Computed values

[binary-encounter-Bethe (BEB) theory on G0W0 levels//ωB97X-D3(BJ)] gaseous CF3CHO, name: trifluoroacetaldehyde (remark: this method missed its lab check): maximum of the total ionization cross section σ_ion(E) for electron collisions = 8.19 Å²